## ordered Mg$_{0.5}$Cd$_{0.25}$Zn$_{0.25}$Te [#115]
WC results
K$_0$: 40 GPa

## Ir3P3I5Cl [P31m]
MACE-MPA-0+D3(BJ) (machine-learned potential) results
K$_0$: 51 GPa

## ordered Hg$_{0.8}$Zn$_{0.2}$S$_{0.8}$Se$_{0.2}$ [#160]
Stillinger-Weber (force field) results
K$_0$: 70 GPa

## FeMn$_3$Co$_4$ [#229]
PBEsol results
K$_0$: 223 GPa